Simulation summary

| Crystal | Space group | Case | Theory | Remark | Result |
|---|---|---|---|---|---|
| CsBi₂ intermetallic | Fd3̄m | on the lattice of RbBi2 | LDA | doubtful: the k-mesh, or the interpolation on it, may be too coarse | electronic DOS in a window of about ±0.2 eV centered on the Fermi energy 0.324 states/eV per atom |
| magnesium tin mercury selenide Mg₂SnHg₂Se₅ | R3m | - | OFR2 | - | electronic DOS in a window of about ±0.2 eV centered on the Fermi energy 0.160 states/eV per atom |
| AuAlO2 | I-42d | - | PBEsol | - | electronic DOS in a window of about ±0.2 eV centered on the Fermi energy 0.430 states/eV per atom |
| kotulskite (PdTe) | P63/mmc | +3.38% shear strain between [0001] and [1-100] | HSE12 | - | electronic DOS in a window of about ±0.2 eV centered on the Fermi energy 0.332 states/eV per atom; average electron speed at the Fermi level 7.830 10⁵ m/s |
| B20 CrGe | P213 | spins parallel | PBEsol | - | electronic DOS in a window of about ±0.2 eV centered on the Fermi energy 0.987 states/eV per atom; degree of spin polarisation around EF 27.30 %; maximum site-projected spin moment 0.672 μB |
| strontium nickel antimonide Sr₂Ni₃Sb₄ | P4̄m2 | - | LDA | - | electronic DOS in a window of about ±0.2 eV centered on the Fermi energy 0.499 states/eV per atom |
| Ti₂Nb₃Co₅ intermetallic | P4/mmm | - | r²SCAN+rVV10 | - | electronic DOS in a window of about ±0.2 eV centered on the Fermi energy 0.773 states/eV per atom |
| ordered Hf₀.₈Zr₀.₂Fe | P4/mmm | - | vdW-DF-cx+SOC | - | electronic DOS in a window of about ±0.2 eV centered on the Fermi energy 0.507 states/eV per atom |
| strontium palladium arsenide Sr₂Pd₄As₃ | I4̄m2 | - | r2SCAN | - | electronic DOS in a window of about ±0.2 eV centered on the Fermi energy 0.401 states/eV per atom |
| Ca₂Rh₃Zn intermetallic | R3̄m | +2% uniaxial strain along [0001] | SCAN | - | electronic DOS in a window of about ±0.2 eV centered on the Fermi energy 0.918 states/eV per atom |
| tantalum tungsten boride Ta₂WB₆ | R3̄m | -1% uniaxial strain along [11-20] | vdW-DF-C09 | - | electronic DOS in a window of about ±0.2 eV centered on the Fermi energy 0.354 states/eV per atom |
| TaAg₈ intermetallic | I4/mmm | +1.6% biaxial strain in the (001) plane | mTASK | - | electronic DOS in a window of about ±0.2 eV centered on the Fermi energy 0.555 states/eV per atom |
| hafnium scandium bismuth arsenide Hf₃ScBi₂As₂ | P3m1 | - | HSE06 | - | electronic DOS in a window of about ±0.2 eV centered on the Fermi energy 0.416 states/eV per atom |
| titanium selenide Ti₂Se | P6₃/mmc | - | PBEsol | - | electronic DOS in a window of about ±0.2 eV centered on the Fermi energy 0.601 states/eV per atom; VRH shear modulus G 71.84 GPa; E_VRH 180.2 GPa; C11 182.5 GPa; C12 72.00 GPa; C13 87.26 GPa |
| IrPtNi₃Al₅ intermetallic | P4mm | -1.2% biaxial strain in the (001) plane | TASK | - | electronic DOS in a window of about ±0.2 eV centered on the Fermi energy 0.302 states/eV per atom |
| hexagonal Sb₂Te | P3̄m1 | +3% uniaxial strain along [11-20], other dimensions held | HSE06+D3(BJ) | - | electronic DOS in a window of about ±0.2 eV centered on the Fermi energy 0.059 states/eV per atom; total energy per atom referenced to zero strain 8.038 meV atom⁻¹; σ (uniaxial, tension positive) 2.880 GPa |
| ZrTaS2Te2 | P3m1 | - | r²SCAN+D3(BJ) | - | electronic DOS in a window of about ±0.2 eV centered on the Fermi energy 0.546 states/eV per atom |
| Ni₃Au intermetallic | Pm3̄m | - | PBEsol | - | electronic DOS in a window of about ±0.2 eV centered on the Fermi energy 1.687 states/eV per atom; average electron speed at the Fermi level 2.186 10⁵ m/s; degree of spin polarisation around EF -77.19 %; VRH shear modulus G 79.89 GPa; E_VRH 212.6 GPa; C11 274.9 GPa |
| Rh2Pt3Cu2 | R3m | - | PBEsol | doubtful | electronic DOS in a window of about ±0.2 eV centered on the Fermi energy 1.268 states/eV per atom |
| titanium iridium germanide TiIr₂Ge | Fm3̄m | - | LDA (VWN) | - | electronic DOS in a window of about ±0.2 eV centered on the Fermi energy 1.680 states/eV per atom; average electron speed at the Fermi level 2.102 10⁵ m/s |
| barium yttrium manganese phosphide BaYMn₄P₄ | P4/mmm | - | HSE06 | - | electronic DOS in a window of about ±0.2 eV centered on the Fermi energy 0.239 states/eV per atom; degree of spin polarisation around EF -14.81 %; maximum site-projected spin moment 4.212 μB |
| Au₂Rh₂Ca₄CN | I4/mmm | - | r²SCAN+SOC | - | electronic DOS in a window of about ±0.2 eV centered on the Fermi energy 0.269 states/eV per atom |
| Ru₇IrNi₂ intermetallic | P3m1 | - | PBEsol | - | electronic DOS in a window of about ±0.2 eV centered on the Fermi energy 0.949 states/eV per atom |
| tetragonal RuTa | - | +1% biaxial strain in the (100) plane, other dimensions held | LDA | - | electronic DOS in a window of about ±0.2 eV centered on the Fermi energy 1.015 states/eV per atom; average electron speed at the Fermi level 4.950 10⁵ m/s; total energy per atom referenced to zero strain 5.744 meV atom⁻¹; mean in-plane stress σ∥ (positive = tensile) 6.079 GPa |
| PdPt₃In₄ intermetallic | Im3̄m | +0.75% uniaxial strain along [110] | HISS+SOC | - | electronic DOS in a window of about ±0.2 eV centered on the Fermi energy 0.279 states/eV per atom; total energy per atom referenced to zero strain 0.214 meV atom⁻¹; σ (uniaxial, tension positive) 0.144 GPa |
| Au₃In₂ intermetallic | P3̄m1 | -0.8% biaxial strain in the (10-10) plane | r2SCAN | - | electronic DOS in a window of about ±0.2 eV centered on the Fermi energy 0.259 states/eV per atom; total energy per atom referenced to zero strain -0.165 meV atom⁻¹; mean in-plane stress σ∥ (positive = tensile) -0.068 GPa |
| AgCuAl | Imma | on the lattice of PtCuAl | LDA | - | electronic DOS in a window of about ±0.2 eV centered on the Fermi energy 0.199 states/eV per atom |
| HfTa2VC3 | R3m | -2% biaxial strain in the (0001) plane | r2SCAN | - | electronic DOS in a window of about ±0.2 eV centered on the Fermi energy 0.650 states/eV per atom; total energy per atom referenced to zero strain 14.90 meV atom⁻¹; mean in-plane stress σ∥ (positive = tensile) -10.41 GPa |
| titanium palladium silicide TiPdSi | P6̄2m | - | HSE06 | - | electronic DOS in a window of about ±0.2 eV centered on the Fermi energy 0.388 states/eV per atom; VRH shear modulus G 81.11 GPa; E_VRH 211.7 GPa; ΔE relative to Pnma 45.62 meV atom⁻¹; Poisson's ratio (Hill) 0.305; isotropic aggregate VP 6.475 km/s |
| MoIrNi intermetallic | P2₁/m | -1.5% biaxial strain in the (001) plane | LDA | - | electronic DOS in a window of about ±0.2 eV centered on the Fermi energy 0.742 states/eV per atom |
| ordered Zr₀.₅Ti₀.₅SeTe | P3m1 | - | LDA | - | electronic DOS in a window of about ±0.2 eV centered on the Fermi energy 0.349 states/eV per atom |
| Cr3Si-type Nb₃Si | - | - | rSCAN | - | electronic DOS in a window of about ±0.2 eV centered on the Fermi energy 1.303 states/eV per atom |